Calculated properties

HISS+SOC predicts that a sheet of HfSeHBr in R3m (3 layers) (remark: doubtful) has an IP of 6.80 eV.

DFT (LDA) gives an Al4InN2P3(11-20) slab in R3m (5.5 Å thin film) an IP of 5.43 eV.

DFT-PBEsol gives a ZnCdMg2Se4(100) slab in I-42m (8.9 Å thin film) an IP of 5.87 eV.

DFT (LDA) predicts that a ZnCd3S2Te2(11-20) slab in P3m1 (10.7 Å thin film) has an IP of 5.62 eV.

DFT-r2SCAN predicts that a Pb3S2Se(010) slab in P21/m (8.4 Å thin film) has an IP of 4.77 eV.

DFT (LDA) gives the (100) surface of Ag2SiSe3 in Cmc21 (12.0 Å film) an IP of 5.62 eV.

DFT-HSE06 gives the (100) surface of Ca2CdSbBi in Cmc21 (7.0 Å film) an IP of 4.24 eV.

DFT-PBEsol gives a CdPb2Te3(10-10) slab in P-3m1 (11.6 Å thin film) an IP of 4.74 eV.

DFT-r2SCAN predicts that a (11-20) slab of TlScGeCl6 (with a thickness of about 10 Å, orientation given in the ordered crystal's own axes) has an IP of 6.94 eV.

PBEsol+U predicts that a CuBa2Ge2O7(100) slab in P-421m (4.2 Å thin film) has an IP of 4.66 eV.

HSEsol+SOC gives a ZnSb2(100) slab in P21/c (9.8 Å thin film) an IP of 4.68 eV.

DFT-r2SCAN predicts that an Al2MgBa2As4(010) slab in C2/m (8.1 Å thin film) has an IP of 3.49 eV.

DFT-HSE06 predicts that a L12 titanium trialuminide(111) slab in Pm-3m (4.6 Å thin film) has an IP of 4.57 eV.

DFT-r2SCAN gives a SnInBr3(10-10) slab in R-3 (8.9 Å thin film) an IP of 5.65 eV.

DFT-PBEsol predicts that a GaAuSe2(101) slab in I-42m (5.1 Å thin film) has an IP of 5.75 eV.

rev-vdW-DF2 gives the (010) surface of Tl2HgSe2 in Pbam (17.1 Å film) an IP of 5.06 eV.

DFT-r2SCAN predicts that a 2D sheet of RhTeCl has an IP of 5.75 eV.

r2SCAN+D3(BJ)-ATM predicts that the (10-10) surface of GaAl2P3 in P31m (5.8 Å film) has an IP of 5.97 eV.

rVV10 gives a sheet of Th2S2SeH2 in R-3m (2 layers) an IP of 7.23 eV.

rev-vdW-DF2 predicts that a 2D sheet of Zr2HfS6 in P-31m (layer count 2) has an IP of 6.53 eV.

DFT (LDA) predicts that neutral V(Te) (site 1 of 4) in a sheet of rhenium ditelluride (supercell size: 36 atoms) (remark: doubtful) has an IP of 4.49 eV.

DFT-PBEsol predicts that a potassium metathioborate(11-20) slab in R-3c (7.8 Å thin film) has an IP of 4.30 eV.

DFT-HSE06 gives the (100) surface of ScAsS in P4/nmm (7.3 Å film) an IP of 5.30 eV.

r2SCAN+D4 gives an AgMgCl3(11-20) slab in R-3 (13.0 Å thin film) an IP of 7.24 eV.